Computed values

orthorhombic AsBa2Li2P in Pmm2 / PET-MAD-S 1.6 (machine-learned potential) (remark: without LO-TO splitting) / ω_max(Γ) 362 cm-1
InGa5Sc2N8 in P-42m / GFN1-xTB (tight binding) (remark: without LO-TO splitting) / ω_max(Γ) 578 cm-1